First-principles data

CoRu3 (space group P63/mmc) by DFT-r2SCAN => degree of current spin polarization (negative when minority-spin dominated) 0.00 %, minimum plasma frequency over all directions 4.47 eV, ω$_{p}$ (maximum over directions) 5.08 eV, electron mean free path–resistivity product λρ_0 8.1 10⁻¹⁶ Ω m², ρλ along the best axis 7.0 10⁻¹⁶ Ω m², resistivity–mean free path product along the least favorable axis 8.9 10⁻¹⁶ Ω m²
CNTi$_{4}$ (space group P2$_{1}$/c, #14) by DFT-r2SCAN => degree of current spin polarization (negative when minority-spin dominated) 0.00 %, minimum plasma frequency over all directions 3.26 eV, ω$_{p}$ (maximum over directions) 3.52 eV, electron mean free path–resistivity product λρ_0 14.4 10⁻¹⁶ Ω m², ρλ along the best axis 12.5 10⁻¹⁶ Ω m², resistivity–mean free path product along the least favorable axis 16.7 10⁻¹⁶ Ω m²
Ba$_{2}$O$_{9}$Ti$_{5}$ (space group P4/mmm, #123) by r²SCAN+rVV10 => degree of current spin polarization (negative when minority-spin dominated) -19 %, root mean square Fermi velocity 2.01 10⁵ m/s, minimum plasma frequency over all directions 1.05 eV, electron mean free path–resistivity product λρ_0 57.7 10⁻¹⁶ Ω m², ρλ along the best axis 48.1 10⁻¹⁶ Ω m², resistivity–mean free path product along the least favorable axis 96.3 10⁻¹⁶ Ω m²
Cu$_{2}$Mg (space group Cmcm, #63) by r²SCAN+rVV10 => degree of current spin polarization (negative when minority-spin dominated) 0.00 %, root mean square Fermi velocity 10.99 10⁵ m/s, minimum plasma frequency over all directions 7.37 eV, electron mean free path–resistivity product λρ_0 9.2 10⁻¹⁶ Ω m², ρλ along the best axis 8.4 10⁻¹⁶ Ω m², resistivity–mean free path product along the least favorable axis 9.9 10⁻¹⁶ Ω m²
Pd2ZrIn (space group Fm-3m) by DFT-r2SCAN => degree of current spin polarization (negative when minority-spin dominated) 0.00 %, minimum plasma frequency over all directions 4.42 eV, ω$_{p}$ (maximum over directions) 4.42 eV, electron mean free path–resistivity product λρ_0 12.0 10⁻¹⁶ Ω m², ρλ along the best axis 12.0 10⁻¹⁶ Ω m², resistivity–mean free path product along the least favorable axis 12.0 10⁻¹⁶ Ω m²
ScGe$_{2}$ (scandium digermanide) (space group Cmcm, #63) by DFT-r2SCAN => degree of current spin polarization (negative when minority-spin dominated) 0.00 %, minimum plasma frequency over all directions 4.20 eV, ω$_{p}$ (maximum over directions) 6.62 eV, electron mean free path–resistivity product λρ_0 13.1 10⁻¹⁶ Ω m², ρλ along the best axis 9.6 10⁻¹⁶ Ω m², resistivity–mean free path product along the least favorable axis 20.1 10⁻¹⁶ Ω m²
alpha-ZrSi (space group Pnma) by DFT-r2SCAN => degree of current spin polarization (negative when minority-spin dominated) 0.00 %, minimum plasma frequency over all directions 2.82 eV, ω$_{p}$ (maximum over directions) 2.88 eV, electron mean free path–resistivity product λρ_0 31.2 10⁻¹⁶ Ω m², ρλ along the best axis 30.4 10⁻¹⁶ Ω m², resistivity–mean free path product along the least favorable axis 32.4 10⁻¹⁶ Ω m²
TiV$_{3}$ (space group Fm-3m, #225) by DFT-r2SCAN => degree of current spin polarization (negative when minority-spin dominated) 17 %, minimum plasma frequency over all directions 4.69 eV, ω$_{p}$ (maximum over directions) 4.69 eV, electron mean free path–resistivity product λρ_0 7.9 10⁻¹⁶ Ω m², ρλ along the best axis 7.9 10⁻¹⁶ Ω m², resistivity–mean free path product along the least favorable axis 7.9 10⁻¹⁶ Ω m²
TaNbC2 (space group R-3m) by DFT-r2SCAN => degree of current spin polarization (negative when minority-spin dominated) 0.00 %, minimum plasma frequency over all directions 6.71 eV, ω$_{p}$ (maximum over directions) 7.41 eV, electron mean free path–resistivity product λρ_0 8.1 10⁻¹⁶ Ω m², ρλ along the best axis 7.7 10⁻¹⁶ Ω m², resistivity–mean free path product along the least favorable axis 9.0 10⁻¹⁶ Ω m²
BaNiO3-type barium zirconium selenide by r²SCAN+rVV10 => degree of current spin polarization (negative when minority-spin dominated) 0.00 %, root mean square Fermi velocity 2.16 10⁵ m/s, minimum plasma frequency over all directions 0.35 eV, electron mean free path–resistivity product λρ_0 748.3 10⁻¹⁶ Ω m², ρλ along the best axis 647.9 10⁻¹⁶ Ω m², plasma frequency ω$_{p}$ along a 0.42 eV
N$_{2}$SiTi$_{4}$ (space group Cmcm, #63) by DFT-r2SCAN => degree of current spin polarization (negative when minority-spin dominated) 0.00 %, minimum plasma frequency over all directions 2.04 eV, ω$_{p}$ (maximum over directions) 3.87 eV, electron mean free path–resistivity product λρ_0 16.5 10⁻¹⁶ Ω m², ρλ along the best axis 10.3 10⁻¹⁶ Ω m², resistivity–mean free path product along the least favorable axis 34.1 10⁻¹⁶ Ω m²
A15 IrTi$_{3}$ by DFT-r2SCAN => degree of current spin polarization (negative when minority-spin dominated) 9 %, minimum plasma frequency over all directions 3.23 eV, ω$_{p}$ (maximum over directions) 3.23 eV, electron mean free path–resistivity product λρ_0 13.0 10⁻¹⁶ Ω m², ρλ along the best axis 13.0 10⁻¹⁶ Ω m², resistivity–mean free path product along the least favorable axis 13.0 10⁻¹⁶ Ω m²
Th2Se3 (space group Pnma) by r²SCAN+rVV10 => degree of current spin polarization (negative when minority-spin dominated) -15 %, root mean square Fermi velocity 2.38 10⁵ m/s, minimum plasma frequency over all directions 1.29 eV, electron mean free path–resistivity product λρ_0 48.7 10⁻¹⁶ Ω m², ρλ along the best axis 34.3 10⁻¹⁶ Ω m², resistivity–mean free path product along the least favorable axis 65.8 10⁻¹⁶ Ω m²
AgLi$_{3}$Sr$_{3}$ (space group Imm2, #44) by DFT-r2SCAN => degree of current spin polarization (negative when minority-spin dominated) 0.00 %, minimum plasma frequency over all directions 3.13 eV, ω$_{p}$ (maximum over directions) 3.71 eV, electron mean free path–resistivity product λρ_0 22.4 10⁻¹⁶ Ω m², ρλ along the best axis 19.5 10⁻¹⁶ Ω m², resistivity–mean free path product along the least favorable axis 25.1 10⁻¹⁶ Ω m²
Ga$_{2}$NV$_{4}$ (space group I4$_{1}$/amd, #141) by DFT-r2SCAN => degree of current spin polarization (negative when minority-spin dominated) -4 %, minimum plasma frequency over all directions 1.49 eV, ω$_{p}$ (maximum over directions) 2.20 eV, electron mean free path–resistivity product λρ_0 28.3 10⁻¹⁶ Ω m², ρλ along the best axis 23.4 10⁻¹⁶ Ω m², resistivity–mean free path product along the least favorable axis 49.1 10⁻¹⁶ Ω m²
Mo$_{3}$Ti (space group Immm, #71) by DFT-r2SCAN => degree of current spin polarization (negative when minority-spin dominated) 0.00 %, minimum plasma frequency over all directions 5.15 eV, ω$_{p}$ (maximum over directions) 6.66 eV, electron mean free path–resistivity product λρ_0 8.9 10⁻¹⁶ Ω m², ρλ along the best axis 7.4 10⁻¹⁶ Ω m², resistivity–mean free path product along the least favorable axis 11.5 10⁻¹⁶ Ω m²